Calculated properties

formula	space group	system	functional	remark	average DOS within approximately ±0.2 eV of the Fermi level [states/eV per atom]
Ge3 Si2 Sn1	No. 156	-	PBEsol	doubtful	0.056
Cs1 La1 Si4(110) surface	No. 20	6.7 Å thick layer	PBEsol	doubtful	0.304
copper gallium telluride (CuGaTe2)	No. 166	(11-20) slab, 8.1 Å thick layer	rSCAN	-	0.417
Ti	-	(10-10) film, about 14 Å thick	PBEsol	-	1.218